Simulation summary

compound; symmetry; functional; result
NiPt2Co; P4/mmm; LDA (VWN); "density of states within about 0.4 eV of the Fermi energy 1.437 states/eV per atom; spin polarization P close to the Fermi level -51.60 %; maximum local spin moment 1.891 μ_B"
Y2GaSi; Pm; HSE06; "density of states within about 0.4 eV of the Fermi energy 0.497 states/eV per atom; enthalpy of mixing ΔH_mix from the Cmcm end members YGa and YSi -23.45 meV per atom"
CoInO4; P2_1/c; LDA; "density of states within about 0.4 eV of the Fermi energy 0.600 states/eV per atom; spin polarization P close to the Fermi level -48.73 %; maximum local spin moment 0.976 μ_B"
HfV2S2Se3Te; Cm; r2SCAN+D3(BJ); "density of states within about 0.4 eV of the Fermi energy 0.384 states/eV per atom; spin polarization P close to the Fermi level 41.87 %; maximum local spin moment 1.335 μ_B; enthalpy of mixing ΔH_mix from the Cm end members Hf3S2Se3Te and V3S2Se3Te 35.02 meV per atom"